1. ordered Si₀.₅Ge₀.₅ (P1), neutral Ge vacancy (V_Ge) (site 2 of 7), 28-atom host supercell: HSE06 (remark: doubtful: a label or description may not fit the structure that was computed) calculated HOMO-LUMO energy gap ΔEHL 0.000 eV
2. IrP₂ (iridium diphosphide) (P2₁/c): LDA average volume per atom 15.0 A^3/atom
3. Hf5AlPb2 (I4/mcm), (101) surface, 9.8 Å film: r²SCAN near-Fermi-level density of states (DOS, window half-width ≈ 0.2 eV) 0.907 states/eV per atom
4. Cu2GeS3 (Imm2), (100) surface, 3.7 Å film: N12 IP 4.88 eV